Computed values

HSE run on RbSb2 (space group C2/m), Rb vacancy finished: acceptor ionization energy (0/−) = 0.08 eV, E_CBM - E(0/−) = 0.80 eV
HSE run on monoclinic RbBaScSi₃O₉ (space group P2₁/c, monoclinic), hydrogen at an interstitial site (Hᵢ) finished: E(+/−) - E_VBM = 4.32 eV, E_CBM - E(+/−) = 2.18 eV
r2SCAN with HSE06 band edges run on tetrabasic lead sulfate (Pb₅O₄(SO₄)), substitutional lithium impurity at the lead site (Li_Pb), atomic position 4e: 0.38, 0.06, 0.62 (remark: further charges may be stable) finished: acceptor ionization energy (0/−) = 0.73 eV, E_CBM - E(0/−) = 2.71 eV
r²SCAN run on monoclinic hafnium oxide, niobium–nitrogen defect pair (Nb_Hf–N_O) finished: E(3+/0) - E_VBM = 0.57 eV, acceptor ionization energy (0/−) = 3.69 eV, E(−/2−) - E_VBM = 4.13 eV